Calculated properties

According to a mean-field microkinetic model on optB88-vdW//rev-vdW-DF2 (worse than guessing on published processes), thermally activated ALD of Rh on rhodium (111) with a Rh(hexafluoroacetylacetonato)(CO)<sub>2</sub> half-cycle followed by the HCOOH half-cycle (doses: 10 Pa for 2 s then 100 Pa for 10 s, with 5 s purges, hfac: hexafluoroacetylacetonate) (remark: this model missed its lab check; the model has no sink for the precursor's carbon, so any that stays limits growth; self-limited growth, with solid C favoured) has a net number of Rh atoms deposited per unit area per cycle at 300 °C of 1.9 atoms/nm².